Calculated properties

1. Co on Ni(100) in pseudomorphic registry, θ = 1 ML: r2SCAN+rVV10 work function 4.50 eV, shortest interfacial bond length to substrate Ni 2.43 Å, Bader partial charge per atom in the first layer 0.09 e, abs(m_s) per atom in the topmost layer, Hirshfeld partitioning 2.03 μ_B, d-band center of the topmost atomic layer (E_F = 0) -1.96 eV
2. α-PbO2-type TiO2 with 1 Gd for Ti and 1 Ta for Ti in 8 formula units, lowest arrangement found, stress-free, space group P1: r2SCAN+rVV10 (remark: not checked against measurements; the α-PbO2-type cell is partly reconstructed; the α-PbO2-type cell's phonons weren't tested) average Ti bond length 1.940 Å, effective coordination number of Ti 5.5, average Ta bond length 2.083 Å, effective coordination number of Ta 6.9, average Gd bond length 2.312 Å, effective coordination number of Gd 7.2